α-Al$_{2}$O$_{3}$ in #167, phosphorus incorporated on the aluminum sublattice, lowest-energy structure taken separately for each charge / HSE06 hybrid DFT (remark: the supercell may bias an open shell's anisotropy; not checked against measurements) / sensitivity of the defect formation energy to biaxial tensile strain in the (001) plane, charge state -1, electron chemical potential at the VBM -386 meV/% / strain derivative of the defect formation energy under uniaxial tension along [100], charge state -1, Fermi level at the VBM -135 meV/%
bare Co(0001), ordered monolayer of the alkyne C10H18 (R-C≡CH → RCC* + ½ H2, R = octyl), 3.81 molecules per nm², 1 per cell / BEEF-vdW on rev-vdW-DF2 geometries (remark: not checked against measurements; uncertain by about 0.2 μB) / coating-induced spin moment change of the ferromagnetic slab -1.2 μB per molecule
the reaction cyclo[CH(SiI3)CHCHCHCH]* → cyclo[CH(SiI2)CHCHCHCH]* + I* on Ni/Si-terminated NiSi(111) / optB88-vdW//rev-vdW-DF2 (remark: the same calculation in rev-vdW-DF2 missed its lab check) / activation energy from the adsorbed reactant 0.38 eV / E$_{TS}$ − E(gas-phase reactant) -1.76 eV
4H-SiC in P63mc, F on C's site next to a vacancy of Si, on the hexagonal site of Si and the quasi-cubic site of C, net spin 1 μB at charge -2 and 0 μB at charge -3, in a metastable form at charge -3 / DD-r²SCAN (remark: such values missed their lab check) / vertical photoionization energy for electron emission from charge state -3 0.87 eV / photon energy of vertical emission on hole capture at charge -3, if radiative 2.64 eV
gaseous RuF3Cl, name: chlorotrifluororuthenium / ωB97M-V//ωB97X-D3(BJ) (remark: not checked against measurements; a ground state's spin is unsure; spin-contaminated) / vertical IE 11.97 eV
La-doped wurtzite Ga$_{0.75}$Sc$_{0.25}$N with La on 12.5% of cation sites, 0 GPa, Ga$_{30}$Sc$_{12}$La$_{6}$N$_{48}$ quasirandom supercell, single configuration / r2SCAN meta-GGA (remark: not checked against measurements) / c-axis longitudinal acoustic velocity with piezoelectric stiffening 6.50 km s⁻¹
free-standing (001) slab of polar orthorhombic (Pca21) HfO$_{2}$ with 6 cation layers, polar direction c, O exchanged for NH at a coverage of 1 per 26 Å² per face, face signs follow the as-cut polarization / r²SCAN+rVV10 (remark: not checked against measurements; the film left that phase as it relaxed, and what it became depends on the search; rough, as the bare film leaves this phase) / total-energy change per substitution of NH for O on the bare film, with uptake of NH$_{3}$ and release of H$_{2}$O (negative when energetically favoured) 1.099 eV
tetragonal PbTiO$_{3}$(001) thin film (space group P4mm) with chromium (001) top and bottom electrodes shorted together, abrupt interfaces, bcc Cr metal strained to match a single-domain, TiO$_{2}$-terminated film of 17 cation planes / LDA on r²SCAN+rVV10 geometries (remark: the same calculation in HSE06 missed its lab check; carriers spilled into the film in r2SCAN+rVV10, so barriers and fields reflect a pinned band edge, not the interface) / electron injection barrier at the electrode from which the polarization points away 0.14 eV / electron injection barrier at the electrode to which the polarization points -0.29 eV / Φ$_{p}$ (P pointing away from the interface) 1.45 eV / Φ$_{p}$ (P pointing toward the interface) 1.89 eV
Gd-doped wurtzite Ga$_{0.75}$Sc$_{0.25}$N with Gd on 12.5% of cation sites, 0 GPa, Ga$_{30}$Sc$_{12}$Gd$_{6}$N$_{48}$ quasirandom supercell, single configuration / HSE06 on r²SCAN+rVV10 geometries (remark: this method missed its lab check; 4f levels left out) / calculated electronic band gap (counting any defect levels) 3.38 eV
zinc- and molybdenum-codoped wurtzite GaN, with 6.25% and 2.08% of cation sites occupied, respectively, 0 GPa, Ga$_{44}$Zn$_{3}$MoN$_{48}$ quasirandom supercell, single configuration / r²SCAN+rVV10 (remark: not checked against measurements) / lattice parameter a 3.188 Å / lattice parameter c 5.183 Å
surface-bound CH$_{3}$NCH on aluminum-terminated Al$_{3}$Ti(110) / rev-vdW-DF2 / d(C_ads–Al_surf), shortest 1.95 Å / d(C_ads–Ti_surf), shortest 2.46 Å / d(N_ads–Al_surf), shortest 1.90 Å / d(N_ads–Ti_surf), shortest 2.49 Å / carbon–hydrogen bond length in the adsorbate 1.10 Å / max. C-N bond length (adsorbate) 1.47 Å
initial complex of AlH(CH$_{3}$)$_{2}$ with Zn(C$_{2}$H$_{5}$)$_{2}$ on the gas-phase ligand-exchange pathway to AlH(C$_{2}$H$_{5}$)(CH$_{3}$) + Zn(C$_{2}$H$_{5}$)(CH$_{3}$), in the singlet electronic state / PBE0-D3(BJ)//ωB97X-D3(BJ) (remark: not checked against measurements) / H(298 K) − ΣH(free reactants, 298 K) -93.3 kJ/mol
amorphous SiBCN with 8% H (modelled as Si28B24N54C8H10), one CH4 molecule / transition-state theory on rev-vdW-DF2 on r²SCAN+rVV10 geometries (remark: not checked against measurements; the glass is a bond-switching model; for the intact gas, which may also react with the glass; uncertain by an order of magnitude or more; a real film may be far more permeable) / log10 permeability in mol/(m s Pa) at 200 °C (dilute-gas limit, median of 5 cells) -39.2 / log10 permeability in mol/(m s Pa) at 400 °C (dilute-gas limit, median of 5 cells) -32.1
gaseous AsI3⁺, doublet, cation of: arsenic triiodide / ωB97X-D3(BJ) / As–I interatomic distance (central atom to ligand) 2.434 Å / smallest I–As–I bond angle 110 deg / widest I–As–I angle 111 deg
oxygen interstitial near the heterointerface of an amorphous Al$_{2}$O$_{3}$ film on amorphous InGa$_{3}$Zn$_{2}$O$_{8}$, 0.9 Å into the amorphous InGa3Zn2O8 from interface 2, bonded to 1 Al + 1 Ga + 1 O at charge +2, bonded to 1 Ga + 1 In + 1 Zn at charge -2 / HSE06 hybrid DFT (remark: one site in one model; a metastable level; includes a wider rearrangement of the stack; the defect moves or rebonds away from this site; not converged with the cell's size; its depth differs with its charge; this method missed its lab check) / -1/-2 trap level above the valence band edge of amorphous InGa$_{3}$Zn$_{2}$O$_{8}$ 1.12 eV / trap depth below the conduction band of amorphous InGa$_{3}$Zn$_{2}$O$_{8}$, -1/-2 transition 1.74 eV / -1/-2 trap level above the valence band edge of amorphous Al$_{2}$O$_{3}$ 0.74 eV / trap depth below the conduction band of amorphous Al$_{2}$O$_{3}$, -1/-2 transition 4.70 eV
SiCl$_{2}$F(a) → SiCl$_{2}$(a) + F(a) step on the C49-TiSi$_{2}$(021) slab terminated by Si (bulk cell with a < c < b) / harmonic transition-state theory on rev-vdW-DF2 (remark: this method missed its lab check on barriers) / log₁₀ of the forward rate constant k$_{f}$ (s⁻¹) at 200 °C 5.1 / log₁₀ of the forward rate constant k$_{f}$ (s⁻¹) at 300 °C 6.5 / log₁₀ of the forward rate constant k$_{f}$ (s⁻¹) at 400 °C 7.4 / log10 of the reverse rate constant in s⁻¹ at 300 °C, per site at unit coverages 6.1